DFT results

Si–Ge bond cleavage in Si(GeH$_{3}$)(OH)$_{2}$-GeH$_{3}$ (a cluster model of SiGe) by HF in aqueous solution, 4 further explicit waters, etchant at 1 mol/L, associative path by PBE0-D3(BJ)/SMD//B3LYP-D4 (remark: this method missed its lab check; the change with temperature is unreliable; ωB97M-V's barriers for Ge and SiGe are far above those from measured etch rates) -> log10(k$_{Eyring}$/s⁻¹) per bond at 80 °C with 1 mol/L etchant 3.0
a shorted capacitor of wurtzite ZnO (0001) between RuAl(110) electrodes, 8 cation planes thick, CsCl-type RuAl strained to fit the film, abrupt single-domain model by r2SCAN+rVV10 (remark: not checked against measurements) -> mean bulk cation–anion polar displacement along the out-of-plane direction 0.63 Å
the reaction NO* → N* + O* on Al/Cu-terminated η2-CuAl(001) (axes b < c < a) by r2SCAN+rVV10//rev-vdW-DF2 (remark: not checked against measurements) -> ΔE$_{rxn}$ (species adsorbed separately) -2.57 eV
amorphous Ga-Zn-O with Ga:Zn = 2:1, Zn atom (bonded to 4 O; 2.33 Å from the defect) at interstitial H (charge -1; as a hydroxyl; nearest metals Zn at 2.3 Å, Ga at 2.4 Å, Ga at 2.5 Å, Zn at 2.6 Å and Ga at 3.3 Å) by r²SCAN (remark: such values missed their lab check; a learned potential made the glass; it may ionize in a larger cell; metals trap two of the electrons) -> C_Q(⁶⁷Zn) 32.8 MHz, EFG asymmetry parameter η 0.85
amorphous In-Zn-O with In:Zn = 1:5, Zn atom (bonded to 4 O; 3.84 Å from the defect) (the lower in shift of 2 such) at interstitial H (charge -1; as a hydroxyl; nearest metals Zn at 2.0 Å, Zn at 2.3 Å, Zn at 2.5 Å, Zn at 2.5 Å and Zn at 2.8 Å) by r²SCAN (remark: not checked against measurements; a learned potential made the glass; it may ionize in a larger cell; metals trap two of the electrons, and in HSE06 such forms are almost never as stable as charge +1; without the cell's charged background, about 0.2 eV higher per unit of positive charge; with the core hole its sign may differ) -> ΔE$_{B}$(Zn 1s, initial state) with respect to the pristine-film Zn average 0.09 eV, change in the atom's initial-state Zn 1s binding energy on introducing the defect 0.28 eV
cubic BP, chromium substituting for boron, charge -1, no free-carrier scattering, 1e20 defects/cm³ by HSE06 (partly with r2SCAN force constants) + T-matrix and Boltzmann transport (remark: the same calculation in r2SCAN missed its lab check on dopants that give free carriers; from a small supercell, whose images affect the defect strongly) -> relative decrease in lattice thermal conductivity κ$_{L}$ at room temperature 67 %, defect contribution to the thermal resistivity at room temperature 3.8 m K/kW
TiN(111), with a full layer of NH in the places of the next N, reaction N-H* + AlMe3 → N-AlMe2* + CH4 (first ligand exchange), 0.93 nm² cell by RPBE//r2SCAN+rVV10 (remark: r2SCAN+rVV10 missed its lab check on barriers) -> barrier height referenced to the adsorbed state 0.77 eV, apparent barrier referenced to separated reactants 1.03 eV, backward barrier from the adsorbed products 1.98 eV, maximum uphill energy along the full pathway through desorption, from any state to any later one 1.03 eV
hydroxylated (001)-oriented monoclinic HfO$_{2}$ surface with 7.6 × 10¹⁴ bridging OH/cm², band of the bend of OH bonded to two Hf (the 3rd highest in wavenumber of 4 such; 2 modes per cell) at the reacting site before the step O-H* + (O)2HfCl2* → (O)3HfCl* + HCl (earlier: HfCl4 binds at O-H and loses Cl as HCl, then the grafted group loses Cl as HCl to another O-H; one surface proton had also moved), 1.1 nm² cell by r2SCAN+rVV10 (remark: not checked against measurements) -> integrated IR absorption intensity per cell, polarised along the surface normal 10 km/mol